magnesium beryllium telluride (MgBeTe2) in No. 33, Cu_Be center by r2SCAN, against HSE06's band edges => EA − EV for Cu 1.00 eV, ionization energy of the deepest defect level, measured from the nearer band edge 1.00 eV